Simulation summary

ωB97M-V//ωB97X-D3(BJ) gives the pre-reactive complex for the protonolysis reaction W(OH)3Cl2 + H2O → W(OH)4Cl + HCl in the gas phase (doublet) (remark: not checked against measurements; strong spin-orbit coupling is left out) an enthalpy minus the summed enthalpies of the isolated reactants, all at 298 K of -62.3 kJ mol⁻¹.
PW6B95-D3(BJ)//ωB97X-D3(BJ) gives the entrance-channel complex of the gas-phase IrCl3 + CH3OH → IrH(CH3O)Cl3 oxidative addition (triplet) (remark: not checked against measurements; strong spin-orbit coupling is left out) an enthalpy minus the summed enthalpies of the isolated reactants, all at 298 K of -116.0 kJ mol⁻¹.
r²SCAN-D4//ωB97X-D3(BJ) gives the product complex of the gas-phase protolysis Cu(dmap)2 + HCOOH → Cu(HCOO)(dmap) + Hdmap (doublet; Hdmap: 1-dimethylamino-2-propanol, dmap: 1-dimethylamino-2-propoxide) (remark: not checked against measurements) an enthalpy minus the summed enthalpies of the isolated reactants, all at 298 K of -105.1 kJ mol⁻¹.
ωB97M-V//ωB97X-D3(BJ) gives the product complex of the gas-phase ligand exchange MoO2F2 + BCl3 → MoO2ClF + BCl2F (singlet) (remark: not checked against measurements) an enthalpy minus the summed enthalpies of the isolated reactants, all at 298 K of -65.0 kJ mol⁻¹.